Calculated properties

amorphous Ga-Zn-O with Ga:Zn = 1:2, O atom (neighbours Zn at 1.93 Å (which has 4 O), Zn at 1.97 Å (4 O), Zn at 2.14 Å (5 O), Zn at 2.24 Å (4 O); 2.74 Å from the defect) at interstitial H (charge -1; as H on metal; nearest metals Zn at 1.6 Å, Zn at 1.7 Å, Zn at 2.3 Å, Zn at 2.5 Å and Ga at 2.9 Å) by LAK on r2SCAN geometries (remark: such values missed their lab check; a learned potential made the glass; usually not the lowest form at this charge; the sign means little, as η is near 1) → ¹⁷O QCC (C_Q) 2.22 MHz, electric field gradient asymmetry parameter 0.97
Al(CH3)2Cl* ⟶ Al(CH3)Cl* + CH3* on Al/Ni-terminated NiAl(110) with an acetylacetonate areal density of 2.4 per nm², 1.64 nm² cell, acac: acetylacetonate by RPBE//rev-vdW-DF2 (remark: the saddle has no imaginary mode on a rigid slab) → apparent activation energy relative to the gas-phase reactant 1.27 eV
IGZO [#160], Gd_Zn, ordered structure, charge state +1, phonon-carrier scattering neglected, defect concentration 1×10²⁰ cm⁻³, directionally averaged by HSE06 (partly with r2SCAN force constants) + T-matrix and Boltzmann transport (remark: the same calculation in r2SCAN missed its lab check on dopants that give free carriers; the defect's scattering is probably a little low; the real, disordered material conducts heat much less well) → lattice thermal conductivity at 300 K with defect scattering from force-constant changes only 20.4 W m⁻¹ K⁻¹
EtSH adsorbed on Ge(110), with one H on each top Ge atom, coverage 0.74 × 10¹⁴ cm⁻², molecular state by r2SCAN+rVV10 (remark: not checked against measurements) → E_slab+ads − E_slab − E_ads,free -0.29 eV
Si0.5Ge0.5 (100) (2×1) dimer-reconstructed surface, one H per dimer atom, partly Cl-substituted (4.9 Cl/nm² in place of H), recoil ejection of Cl from the surface, topmost Cl, bonded to 1 surface Ge atom, initial velocity along the outward normal, 1.22 nm² supercell, T = 0 K by r2SCAN molecular dynamics (remark: not checked against measurements) → threshold energy for recoil ejection 3.92 eV, threshold recoil energy / frozen-atom removal energy 1.09
aqueous conversion of [Ce(C5H7O2)(OH)(H2O)6]²⁺ (tricapped trigonal prismatic, singlet, ligand bound by 2 carbonyl O) to [Ce(C5H7O2)(OH)(H2O)5]²⁺ (dodecahedral, singlet, ligand bound by 2 carbonyl O), balanced by liquid water; ligand, in any protonation state: acetylacetonate by PBE0-D3(BJ)/SMD//B3LYP-D4 with no outer waters (remark: not checked against measurements) → ΔG⦵ at 25 °C -14.9 kJ/mol
niobium trialuminide [#139], Pt diffusion by exchange with a vacancy, Al sublattice, paired with V_Al, rich limits at the elemental references or the onset of spontaneous vacancy formation, other compounds not considered by RPBE on r2SCAN geometries (remark: the same calculation in r2SCAN missed its lab check; diffusion in real samples may be far faster) → activation energy of diffusion with equilibrium vacancies, Nb-rich 3.72 eV, activation energy of diffusion with equilibrium vacancies, Al-rich 4.28 eV
O-vacancy-bound H (one per vacancy) in a-In2O3 with 150 atoms per cell by hybrid DFT (HSE06) (remark: a learned potential made the glass; not checked against measurements; the RPA puts such levels lower in energy; leaves out sites that trap nothing; some of its traps are shallow in r2SCAN, and may ionise in a larger cell) → standard deviation of the (+1/-1) charge transition level over sites 0.49 eV, std. dev. of ε(+1/-1) across sites, each charge state taken after any hop to lower energy 0.39 eV
W(s) formation from W(CH3)6(g) and 12 N2O(g) with 6 CO2(g), 9 H2(g) and 12 N2(g) as by-products by rev-vdW-DF2 (remark: this method missed its lab check, putting depositions too far uphill) → ΔE_elec of reaction -27.76 eV, reaction free energy at 200 °C with each gas at 1 bar -38.40 eV, reaction free energy at 300 °C with each gas at 1 bar -40.20 eV, reaction free energy at 400 °C with each gas at 1 bar -42.04 eV
single ruthenium adatom at a B step with a triangular microfacet on Ru(0001), with Sn in every third edge site by transition-state theory on PBEsol (remark: the same calculation in r2SCAN+rVV10 missed its lab check on barriers; functionals disagree on its spin; the added element's arrangement is assumed) → rate constant k(25 °C) per path for hops along the step's lower edge 1.7e-08 s⁻¹, rate constant k(100 °C) per path for hops along the step's lower edge 0.00018 s⁻¹, rate constant k(250 °C) per path for hops along the step's lower edge 7.1 s⁻¹, rate constant k(400 °C) per path for hops along the step's lower edge 2500 s⁻¹
breaking of the germanium-germanium bond in Ge(GeH3)(OH)2-GeH3 (a molecular model of germanium) by the HF2⁻ ion in water, explicit solvation by 2 extra waters, 1 molar etchant, direct channel, not via an adduct by ωB97M-V/C-PCM//B3LYP-D4 (remark: this method missed its lab check; the change with temperature is unreliable; ωB97M-V's barriers for Ge and SiGe are far above those from measured etch rates) → lg(k/s⁻¹) per bond from Eyring theory at 80 °C and c(etchant) = 1 mol/L -5.7
amorphous In-Zn-O with In:Zn = 1:5, O atom (of a hydroxyl; neighbours Zn at 1.99 Å (which has 4 O), Zn at 2.04 Å (4 O), Zn at 2.16 Å (5 O); H at 1.024 Å; 1.02 Å from the defect) at interstitial H (charge +1; as a hydroxyl; nearest metals Zn at 2.2 Å, Zn at 2.4 Å, Zn at 2.5 Å, Zn at 2.6 Å and Zn at 3.0 Å), broadened by 1 eV, energy scale aligned to the experimental peak of ZnO by r2SCAN with half a core hole (remark: such values missed their lab check; a learned potential made the glass; includes a lasting rearrangement of the glass) → onset energy of the oxygen K-edge NEXAFS spectrum at the 0.25 Mb level 533.18 eV, normalized first moment of the O K-edge XAS spectrum over 528–548 eV 540.11 eV, 1st peak energy in O K-XANES (of 2 peaks) 535.4 eV, O K-edge XAS peak position (peak 2 of 2) 542.1 eV
single Co adatom on the Al(111) surface whose outermost layer is one-quarter Ta by RPBE (remark: the same calculation in r2SCAN+rVV10 missed its lab check on metal adatoms; the adatom is metastable, as it's lower once it enters or rearranges the surface; functionals disagree on its spin; the added element's arrangement is assumed) → ΔE_ads from the free atom (negative = exothermic) -3.182 eV
a single Ga adatom on Hf(0001) by r2SCAN+rVV10 (remark: this method missed its lab check on barriers; the slab's magnetism may be an artefact) → adatom migration barrier for hopping in the most favourable direction 0.279 eV
vacant Ge site near the boundary between SiO2 and a Ge(001) substrate, d = 3.4 Å into Ge from interface 1, 4 bonded Ge neighbours by hybrid DFT (HSE06) (remark: one site in one model; one charge is only metastable; not converged with the cell's size; this method missed its lab check) → unrelaxed charge transition level (-3 → -4, initial-state geometry) with respect to the valence band top of Ge 1.21 eV, Franck-Condon relaxation energy in charge state -4 after the vertical transition from -3 0.15 eV, unrelaxed charge transition level (-4 → -3, initial-state geometry) with respect to the valence band top of Ge 1.00 eV, Franck-Condon relaxation energy in charge state -3 after the vertical transition from -4 0.06 eV, mass-weighted atomic displacement on charge capture or emission, ΔQ (-3/-4) 2.4 amu^½ Å
the reaction IrCp(CO)2* → Ir(CO)2* + (Cp)* on Ir(111) precovered with 1.9 (Cp) per nm², 1.61 nm² cell by RPBE//rev-vdW-DF2 (remark: the layer has a lower arrangement that the search missed) → apparent activation energy relative to the gas-phase reactant 0.28 eV, ΔEa,app (covered − clean), with gas-phase reference states 1.21 eV
T-phase (P4mm) PbZr0.5Ti0.5O3 (001) layer between two grounded Al (001) contacts, 16 cation planes thick, ending in (Zr,Ti)O2 below and PbO above, ordered alloy, fcc Al strained to fit the film, abrupt single-domain model, polarized toward the top interface by PBEsol with a finer k-mesh on r2SCAN+rVV10 geometries (remark: the same calculation in HSE06 missed its lab check; an electrode reconstructed; carriers spilled into the film in r2SCAN+rVV10, so barriers and fields reflect a pinned band edge, not the interface) → Schottky barrier for electrons ΦBn (P away from the contact) -0.13 eV, electron injection barrier at the electrode to which the polarization points 0.68 eV, hole SBH at the interface on the tail side of the polarization vector 2.52 eV, hole barrier height for polarization directed toward the interface 1.70 eV
initially unpassivated InP(110) with bromine adsorbed to an areal density of 16.3 atoms/nm², reaction Br(g) → Br(surface), surface area of 1.47 nm² per cell by rev-vdW-DF2//r2SCAN+rVV10 (remark: r2SCAN+rVV10 missed its lab check on metals; a lower structure may exist; a rebuilt layer, which a real surface needn't reach) → integral reaction energy at this coverage, averaged from zero coverage -2.40 eV
the transition state of the gas-phase protolysis Pt(CH3)2(cod) + HN(CH3)2 → Pt(N(CH3)2)(CH3)(cod) + CH4, singlet path; cod: 1,5-cyclooctadiene by ωB97X-D3(BJ) → Pt···C separation in the bond undergoing cleavage 2.48 Å, Mayer bond index of the breaking Pt···C bond 0.45, H···N separation in the bond undergoing cleavage 1.31 Å, Mayer bond index of the breaking H···N bond 0.36, Pt-N distance (forming bond) 2.22 Å, Mayer bond order of the forming Pt-N bond 0.36
TiAl3 [I4/mmm], (001) surface, D022 structure, 17.1 Å slab, relaxed in the 1×1 cell, cut between atomic planes 2.14 Å apart, with Al outermost on one side and Ti and Al on the other, on the side cut with Ti and Al outermost, for the outermost Ti atom by DFT (r2SCAN) (remark: r2SCAN probably overstates the clean faces' magnetism) → z − z_bulk (z along the outward surface normal) -0.04 Å, lateral displacement relative to the bulk-terminated position 0.00 Å, q_Bader 0.80 e, shortest titanium-aluminum distance 2.703 Å, atomic moment μat 0.93 Bohr magnetons
single Co adatom at an A step (with a square microfacet) of Mg(0001) by r2SCAN+rVV10 (remark: this method missed its lab check on barriers; the adatom is metastable, as it's lower once it enters or rearranges the surface) → terrace hopping barrier, upper terrace 0.085 eV, migration barrier along the step bottom, by hopping 0.561 eV, Ea for step descent by hopping (initial state at the upper step edge) 0.485 eV, Ehrlich–Schwoebel barrier for hopping (step-descent saddle energy minus terrace saddle energy) 0.304 eV, step-descent barrier by exchange, from the upper step edge 0.006 eV, Schwoebel barrier for exchange at the step edge (descent saddle less terrace saddle) -0.175 eV
monoclinic (P21/c) HfO2 with Al on 12.5% of the cation sites and W on 6.25% of the cation sites, stress-free, one quasi-random Hf26Al4W2O64 cell by DFT (r2SCAN) (remark: not checked against measurements) → pseudocubic short-axis length 5.070 Å, intermediate-length cell edge in the pseudocubic setting 5.085 Å, largest of the three pseudocubic cell lengths 5.313 Å
single Sb adatom on 1L-MoTe2, no reaction with the surface by rev-vdW-DF2 (remark: the same calculation in r2SCAN+rVV10 missed its lab check) → Eb = E_slab + E_atom − E_slab+atom 0.57 eV
Be and Ge co-doped wurtzite AlN (8.33% and 8.33% of cation sites, respectively), zero pressure, single Al40Be4Ge4N48 SQS realization, uniform (no nucleation or domain walls) switching through the layered hexagonal structure by DFT (r2SCAN) (remark: not checked against measurements) → polarization reversal barrier 266.2 meV per formula unit, energy difference between the reversed and initial states at fixed dopant positions 0.0 meV per formula unit, ½ΔP on switching, c-axis component 136.8 μC/cm2
otherwise clean silicon(001) with the 2×1 reconstruction, reaction AlCl2* → AlCl* + Cl* (decomposition of an adsorbed fragment; the group's Cl moves to a surface Si atom that is three or more bonds from its site) at neighbouring atoms of two dimers in one row (Si-AlCl2 and Si-Cl), in-plane supercell area of 2.36 nm² by RPBE//r2SCAN+rVV10 (remark: not checked against measurements; the surface rearranged as it relaxed) → reaction energy -0.02 eV, reaction energy (to the product, at the best site found) -0.15 eV
pristine Rh(111), Si atom (bonded to C and 3 Cl) of intact adsorbed SiMeCl3, coverage = 1.01/nm2 by r2SCAN ΔSCF on r2SCAN+rVV10 geometries (remark: not checked against measurements; at best metastable, as a reacted form is lower) → core-level Si 2p3/2 binding-energy shift (relative to Si bonded to C and 3 Cl in gaseous SiMeCl3, after adding the adsorbate-free surface's work function) -1.13 eV, initial-state part of the Si 2p3/2 shift (relative to Si bonded to C and 3 Cl in gaseous SiMeCl3, after adding the adsorbate-free surface's work function) 1.18 eV, final-state (screening) part of the Si 2p3/2 shift (relative to Si bonded to C and 3 Cl in gaseous SiMeCl3, after adding the adsorbate-free surface's work function) -2.31 eV
3C-carborundum, Zn_Si, 3C polytype, charge -1, spin 1/2, about C3v symmetry, nucleus: Zn with 4 C at 2.01 to 2.19 Å, part of the defect, 2.19 Å from the atom with the most spin by hybrid DFT (HSE06) (remark: the isotropic part lacks core polarization) → ⁶⁷Zn isotropic hyperfine interaction A_iso -36.8 MHz, axial hyperfine parameter b(⁶⁷Zn) (where A∥ = a + 2b) 11.4 MHz
interstitial H in amorphous In-Sn-Zn oxide (In:Sn:Zn = 1:1:1), 150-atom sample no. 5 by HSE06 (relaxed in HSE06) + transition-state theory with r2SCAN prefactors (remark: a learned potential made the glass; the activation energy is too high, to judge by measurements on In-Ga-Zn oxides) → activation energy of the defect's diffusivity at charge +1, 100 to 400 °C 1.38 eV, log10 of the diffusion pre-exponential factor D0 in cm²/s, charge state +1, 100 to 400 °C -0.5
hydroxylated (101) face of α-cristobalite (SiO2) bearing 4.9 Q³ silanols per nm², etch step (*O)3SiF + HF(g) → (*O)2SiF2 + *OH (HF breaking the Si-O back bond; biaxially strained by +2%), simulation cell of 1.70 nm² by transition-state theory on HSE06-D3(BJ)//r2SCAN+rVV10 with a CCSD(T) cluster correction (remark: r2SCAN+rVV10 missed its lab check on barriers; a higher saddle may lie on the way) → log₁₀ of the barrier-crossing rate (s⁻¹ per free site) from the gas phase at 250 °C and 1 Torr -7.7, log₁₀ of the barrier-crossing rate (s⁻¹ per free site) from the gas phase at 600 °C and 1 Torr -3.6, base-10 logarithm of the first-order rate constant in s⁻¹ for reaction of the adsorbed reactant at 25 °C -16.1, base-10 logarithm of the first-order rate constant in s⁻¹ for reaction of the adsorbed reactant at 250 °C -3.8, base-10 logarithm of the first-order rate constant in s⁻¹ for reaction of the adsorbed reactant at 600 °C 2.8
pristine Pd(111), surface Pd atom (bonded to 9 Pd, and to C of the adsorbate; 0.1 Å above the adsorbate-free surface's top heavy atom) beside the adsorbed product of the step ZnEt2 → ZnEt* + Et*, coverage = 0.95/nm2 by r2SCAN ΔSCF on r2SCAN+rVV10 geometries (remark: its lab check passed, but had no case like this; the product may have lower forms) → Pd 3d5/2 BE (vs. EF, one-point calibration to experiment) 335.99 eV, Pd 3d5/2 chemical shift referenced to the substrate's own Pd 3d5/2 line 0.90 eV, Pd 3d5/2 initial-state shift vs. the substrate line 0.35 eV, Pd 3d5/2 core-level shift from the substrate line (final-state part only) 0.55 eV
short-circuited Ta(110)/Hf0.5Zr0.5O2(001)/Ta(110) capacitor with a polar Pca2_1 film, 8 cation planes thick, ordered alloy, bcc Ta strained to fit the film, abrupt single-domain model, polarization counted from cubic fluorite, polarized from bottom to top, with one O moved from the film's outermost layer into the electrode at the bottom interface, one per 79 Å², neutral cell, planes counted from the interface that the polarization points away from by r2SCAN+rVV10 (remark: not checked against measurements) → defect-induced band-edge shift in cation plane 1 (referenced to EF) 0.14 eV, defect-induced band-edge shift in cation plane 2 (referenced to EF) -0.16 eV, defect-induced band-edge shift in cation plane 3 (referenced to EF) -0.14 eV, defect-induced band-edge shift in cation plane 4 (referenced to EF) -0.09 eV, defect-induced band-edge shift in cation plane 5 (referenced to EF) -0.07 eV, defect-induced band-edge shift in cation plane 6 (referenced to EF) -0.05 eV
beta-gallia, C_O-H_i complex, O site, CN = 3 (Ga), d_avg = 1.91 Å, M = 1 μB (q = 0), 0 μB (q = -1) by HISS (remark: one charge is never the lowest (negative U); this method missed its lab check) → (0/-) defect level above the top of the valence band 3.12 eV, (0/-) defect level below the bottom of the conduction band 2.27 eV